Computed values

We ran transition-state theory on ωB97M-V//r2SCAN+rVV10 on Mo(CO)6 adsorbed on a full inhibitor layer of isopropanol (bound by iPrOH + OH* → C3H7O* + H2O; 3.6 per nm²) on amorphous Al₂O₃ with 7.2 OH/nm² (1.11 nm² surface unit cell) (remark: not checked against measurements; one patch of a glass that a learned potential made; the slab has a lower form; with estimated vibrations) and found that its Arrhenius parameter Ea of molecular desorption at 250 °C is 0.47 eV, its log10(k_des/s⁻¹) for molecular desorption at 150 °C is 10.8, its log10(k_des/s⁻¹) for molecular desorption at 250 °C is 11.9 and its log10(k_des/s⁻¹) for molecular desorption at 350 °C is 12.6.

When Sn(iPr)(NMe2)3 adsorbed on α-cristobalite SiO2(101) with 4.9 single silanols per nm² (coverage 0.61 per nm², intact) is calculated with HSE06-D3//r2SCAN+rVV10 (remark: the same calculation in r2SCAN+rVV10 missed its lab check; at best metastable, as a reacted form is lower in r2SCAN+rVV10), the ΔE_ads (negative means binding) is -1.14 eV.

We ran optB88-vdW//rev-vdW-DF2 on CH₃CH₂CH₂CH₃ adsorbed on the Si-terminated (101̄1) surface of hexagonal MoSi₂ (remark: the same calculation in rev-vdW-DF2 missed its lab check on binding energies) and found that its ΔG_ads (harmonic approximation, 200 °C, 10 Pa) is 0.59 eV, its ΔG_ads (harmonic approximation, 300 °C, 10 Pa) is 0.81 eV and its ΔG_ads (harmonic approximation, 400 °C, 10 Pa) is 1.02 eV.

When TiO₂ (anatase, 8 f.u.) with Ti partially replaced by 1 In and 1 V (lowest arrangement found, stress-free, space group Cmm2, the ideal anatase cell's axes a ≤ b, single domain at 0 K and fixed strain) is calculated with PBEsol (remark: the same calculation in r2SCAN+rVV10 missed its lab check; the cell is polar, so this may be a frozen ferroelectric's response), the average static dielectric constant is 64.7, the static dielectric tensor component εaa is 127, the static permittivity in the b direction is 46.2 and the static dielectric tensor component εcc is 20.5.

We ran HSE06 on r2SCAN geometries on an O atom (bonded to 1 In and 2 Ga; 2.63 Å from the defect) at interstitial H (charge -1; as a hydroxyl; nearest metals Ga at 2.4 Å, In at 2.8 Å, In at 2.8 Å, Ga at 2.9 Å and Zn at 2.9 Å) in amorphous InGaZnO4 of low density (5.53 g/cm³) (remark: such values missed their lab check; a learned potential made the glass; it may ionize in a larger cell; metals trap two of the electrons, and in HSE06 such forms are almost never as stable as charge +1; includes a lasting rearrangement of the glass) and found that its C_Q (e²qQ/h) of ¹⁷O is 4.67 MHz.

When the first intermediate in the aqueous oxidation of the Si-H bond of SiHF2-H by HO2⁻ (3 further explicit waters, etchant at 1 mol/L, multistep oxidation; at this point: adduct) is calculated with B3LYP-D4/C-PCM, the Si(central)–H(leaving) bond length is 1.484 Å, the new-bond length d(Si–O) is 1.688 Å and the bond angle between the newly attached and departing groups is 119 deg.

When HCl/GaN(101̄0)-(NH₂,H) with one NH₂ on every top Ga and one H on every top N (associative (non-dissociative) adsorption at 1.01 nm⁻²) is calculated with r2SCAN+rVV10 (remark: at best metastable, as a reacted form is lower in r2SCAN+rVV10), the shortest non-bonded adsorbate Cl to surface H distance is 2.67 Å and the largest Δr(Cl–H) upon adsorption is 0.006 Å.

We ran RPBE on r2SCAN geometries on substitutional copper on an titanium site in a-Ti₄₂C₁₇N₄₁ (average over sites) (remark: not checked against measurements; a learned potential made the glass) and found that its substitution energy relative to bulk Cu and bulk Ti is 3.50 eV.